| compound | system | functional | result |
|---|---|---|---|
| Si(OCH3)4 + HI → SiI(OCH3)3 + CH3OH (gas-phase protonolysis) | - | ωB97X-D3(BJ) | Si-I bond length in the first product (bond formed by the reaction) 2.44 Å; Si–I Mayer bond order in the first product (new bond) 1.07; Hirshfeld atomic charge of silicon in product 1 0.48 e; r(H–O) for the bond formed in the second product 0.96 Å; Mayer's bond order for the new hydrogen-oxygen bond in the second-listed product 0.98 |
| SiClI3 + HI → SiI4 + HCl (gas-phase protonolysis) | - | ωB97X-D3(BJ) | Si-I bond length in the first product (bond formed by the reaction) 2.40 Å; Si–I Mayer bond order in the first product (new bond) 1.23; Hirshfeld atomic charge of silicon in product 1 0.15 e; r(H–Cl) for the bond formed in the second product 1.28 Å; Mayer's bond order for the new hydrogen-chlorine bond in the second-listed product 0.99 |
| pre-reactive complex for gas-phase ligand exchange between HfI4 and SiH(CH3)3 to form HfHI3 and SiI(CH3)3 | in the singlet electronic state | ωB97X-D3(BJ) | r_Si–I (bond formed during the reaction) 3.99 Å; Mayer bond order for the silicon–iodine bond established in the course of the reaction 0.00 |
| the gas-phase silylation TaI5 + Si2Cl6 → Ta(SiCl3)I4 + SiCl3I | - | ωB97X-D3(BJ) | r(Si–I) for the bond formed in the second product 2.39 Å; Mayer's bond order for the new silicon-iodine bond in the second-listed product 1.24; Hirshfeld charge of the silicon atom in the second product 0.29 e |